{"compound": "SnGe2N4", "space_group": "I-42d", "method": "optB88-vdW", "formation energy referenced to the I-43d phases of Sn3N4 and Ge3N4 [meV atom⁻¹]": 19.10}
{"compound": "SrCa4S5(11-20) surface", "space_group": "R-3m", "system": "8.1 Å thick film", "method": "r2SCAN", "valence band maximum below the vacuum level [eV]": 4.61}